Computed values

DFT-r2SCAN gives a Sr<sub>Ba</sub> center in intermetallic Ba<sub>4</sub>Ca<sub>5</sub> (I4/mmm) (1 in every 12 substituted) an energy of substitution of -0.05 eV. PET-OMAD-S (machine-learned potential) gives the (0 0 1) face of barium phosphide (Ba<sub>2</sub>P) (Fd-3m) (film thickness 16.4 Å) a surface energy γ of 0.23 J/m^2.